Simulation summary

monoclinic VP$_5$O$_{15}$ (space group Pc); r2SCAN+rVV10; E$_{VBM}$ − E$_{VBM}$(opposite spin) 0.10 eV; opposite-spin conduction band edge above the CBM 0.46 eV
monoclinic Na$_2$AcPuTe$_4$ (space group P2/m); r2SCAN+rVV10; E$_{VBM}$ − E$_{VBM}$(opposite spin) 0.59 eV; opposite-spin conduction band edge above the CBM 1.05 eV
trigonal Fr$_3$AmSb$_2$O$_6$ (space group P-3m1); r²SCAN; E$_{VBM}$ − E$_{VBM}$(opposite spin) 1.49 eV; opposite-spin conduction band edge above the CBM 1.25 eV
triclinic KEu(SO$_4$)$_2$ (space group P-1); r²SCAN; E$_{VBM}$ − E$_{VBM}$(opposite spin) 0.05 eV; opposite-spin conduction band edge above the CBM 4.01 eV
Tl3Y2PuSe6 (space group C2/m); r2SCAN+rVV10; E$_{VBM}$ − E$_{VBM}$(opposite spin) 0.02 eV; opposite-spin conduction band edge above the CBM 0.82 eV
hexagonal Sr$_5$Cr$_3$O$_{12}$Cl (space group P6$_3$); r2SCAN+U; E$_{VBM}$ − E$_{VBM}$(opposite spin) 2.30 eV; opposite-spin conduction band edge above the CBM 0.89 eV
tetragonal CoMnTeO$_6$ (space group P4$_2$nm); r2SCAN+U; E$_{VBM}$ − E$_{VBM}$(opposite spin) 0.04 eV; opposite-spin conduction band edge above the CBM 1.15 eV
kagome-staircase Ni$_3$V$_2$O$_8$; r2SCAN+U; E$_{VBM}$ − E$_{VBM}$(opposite spin) 0.12 eV; opposite-spin conduction band edge above the CBM 0.03 eV
K3CrBr6 (space group P21/c); r2SCAN+U+rVV10; E$_{VBM}$ − E$_{VBM}$(opposite spin) 0.00 eV; opposite-spin conduction band edge above the CBM 1.55 eV
bixbyite-type Cr$_2$O$_3$; r2SCAN+U; E$_{VBM}$ − E$_{VBM}$(opposite spin) 2.06 eV; opposite-spin conduction band edge above the CBM 0.54 eV
Tl2NpBr6 (space group P-31m); r2SCAN+rVV10; E$_{VBM}$ − E$_{VBM}$(opposite spin) 0.45 eV; opposite-spin conduction band edge above the CBM 0.58 eV
NaBa3MoO6 (space group C2/c); r2SCAN+U; E$_{VBM}$ − E$_{VBM}$(opposite spin) 1.58 eV; opposite-spin conduction band edge above the CBM 0.43 eV
Tl2PbUBr8 (space group P-1); r2SCAN+U; E$_{VBM}$ − E$_{VBM}$(opposite spin) 0.05 eV; opposite-spin conduction band edge above the CBM 0.96 eV
Cr4OF11 (space group P1); r2SCAN+U; E$_{VBM}$ − E$_{VBM}$(opposite spin) 2.05 eV; opposite-spin conduction band edge above the CBM 2.26 eV
rhombohedral Li$_4$CeY$_3$S$_8$ (space group R-3m); r²SCAN; E$_{VBM}$ − E$_{VBM}$(opposite spin) 1.92 eV; opposite-spin conduction band edge above the CBM 0.05 eV
monoclinic CsK$_2$CrF$_6$ (space group P2$_1$/c); r2SCAN+U; E$_{VBM}$ − E$_{VBM}$(opposite spin) 2.23 eV; opposite-spin conduction band edge above the CBM 0.70 eV